- OH-terminated α-cristobalite SiO₂(101), 4.9 single SiOH/nm², reaction O-HfCl3* + MeNH2 → O-HfCl2(NHMe)* + HCl (co-reactant's ligand exchange; following O-H* + HfCl4 → O-HfCl3* + HCl; the grafted Hf is bonded to one O and one OH of the surface), 1.63 nm² cell: ωB97M-V//r2SCAN+rVV10 (remark: r2SCAN+rVV10 missed its lab check on barriers; a lower path may exist; the saddle may be that of another motion) forward reaction barrier from the adsorbed state 2.06 eV, transition-state energy relative to the separated reactants 0.68 eV, reverse barrier from the adsorbed products 0.09 eV, overall activation energy, largest rise from any state to a later one, with desorption included 2.25 eV
- uncovered W(110) surface, reaction F* + BF2* → BF3 (ligand's removal by a reducing agent's fragment; following BF3 → BF2* + F*; the grafted B is bonded to two W of the surface), 1.13 nm² cell: RPBE//r2SCAN+rVV10 (remark: not checked against measurements) energy barrier 0.17 eV, reverse barrier from the adsorbed products 0.24 eV
- amorphous Si3N4 with 4.3 NH2 and 4.3 NH per nm², reaction N-H* + SiMe3(NMe2) → N-SiMe3* + HNMe2 (first ligand exchange), 1.16 nm² cell: rev-vdW-DF2//r2SCAN+rVV10 (remark: r2SCAN+rVV10 missed its lab check on barriers; its edge-sharing tetrahedra may be unusually reactive; one patch of a glass that a learned potential made) forward reaction barrier from the adsorbed state 1.29 eV, transition-state energy relative to the separated reactants 0.69 eV, reverse barrier from the adsorbed products 1.47 eV, overall activation energy, largest rise from any state to a later one, with desorption included 1.29 eV
- dimerized Si(100)-(2×1) with one terminal Si-Cl bond per dimer atom, etch step (*O)2(*SiCl)SiCl + HCl(g) → (*O)(*SiCl)SiCl2 + *OH (HCl breaking the Si-O back bond; O inserted in two of its back bonds), 1.18 nm² cell: RPBE//r2SCAN+rVV10 (remark: r2SCAN+rVV10 missed its lab check on barriers) ΔE‡ relative to the adsorbed reactants 1.93 eV, transition-state energy relative to the separated reactants 1.98 eV, reverse activation energy 1.01 eV, overall energy barrier (largest rise from any state to a later one) 1.98 eV